DFT results

Task: estimate the r2SCAN result for ruthenium monosilicide (RuSi) (Pm3̄m, no. 221) (under a constant hydrostatic tension of 2 GPa, in shear on (110) along [001], other stresses relaxed, stress and strain counted from the hydrostatic state).
Answer: relative change in shear-plane spacing at 1.4% shear strain 0.0 %, relative change in shear-plane spacing at 3.5% shear strain 0.0 %, relative change in shear-plane spacing at 7% shear strain 0.3 % and relative change in shear-plane spacing at 10.5% shear strain 1.0 %

Q: What does r2SCAN give for aluminum arsenide (AlAs) (F4̄3m, no. 216) (in shear on (111) along [-1-12], other stresses relaxed) (remark: past the first instability in r2SCAN)?
A: The relative change in shear-plane spacing at 31.5% shear strain is 3.3 % and the relative change in shear-plane spacing at 35% shear strain is 3.6 %.